Compound & Symmetry & Case & Functional & Remark & Surface energy per unit area [J/m^2] \\
\hline
Rb$_{2}$Pb$_{2}$Te$_{3}$(310) slab & No. 199 & - & r2SCAN+rVV10 & perhaps lowered by a distortion & 0.35 \\
Sm$_{3}$Au$_{3}$Sb$_{4}$(110) slab & No. 220 & - & r2SCAN & - & 0.98 \\
ScAl$_{3}$C$_{3}$(10$\bar{1}$0) slab & No. 194 & - & r2SCAN & - & 2.06 \\
Sr$_{2}$Mg$_{12}$Pt$_{7}$(21$\bar{3}$0) slab & No. 174 & - & r2SCAN & - & 1.01 \\
ThCr$_{2}$Ge$_{2}$C(001) slab & No. 123 & - & r2SCAN & - & 1.43 \\
InSbSe(001) slab & No. 6 & - & r2SCAN & - & 0.05 \\
Sc$_{4}$BiSe$_{2}$(023) slab & No. 63 & - & r2SCAN & - & 0.85 \\
TiPtZn$_{2}$(211) slab & No. 225 & - & r2SCAN & - & 1.45 \\
NdMgGa(21$\bar{3}$1) slab & No. 189 & - & r2SCAN & - & 1.16 \\
Pt$_{2}$PdSi(111) slab & No. 63 & - & r2SCAN & - & 1.62 \\
Zr$_{2}$CoCuSn$_{2}$(102) slab & No. 122 & spin polarization neglected & r2SCAN & - & 1.92 \\
TiV$_{2}$C$_{3}$(010) slab & No. 71 & - & r2SCAN & - & 1.48 \\